Q: What does DFT-PBEsol give for Pt solute substituting for Mo at the edge dislocation with Burgers vector 1/2⟨111⟩ in Mo (Im3̄m, #229) (Burgers vector 1/2⟨111⟩, line along ⟨112⟩, glide plane (110), one defect per 7.7 Å of line)?
A: The dNN(Pt) in the bulk is 2.77 angstrom and the q_Löwdin(Pt), bulk is 0.33 e.

Task: estimate the DFT (r2SCAN) result for Pt substituting for Si at the 30° Shockley partial in Si (Fd3̄m, #227) (Burgers vector 1/6⟨112⟩, line along ⟨110⟩, glide plane (111), core structure: glide set, with its core atoms paired along the line, one defect per 15.4 Å of line).
Answer: nearest-neighbour distance of Pt in the bulk, charge state 0 2.33 angstrom, Löwdin atomic charge on Pt in the bulk (q = 0) 0.39 e and ΔV_rel (bulk, q = 0) -2.2 Å^3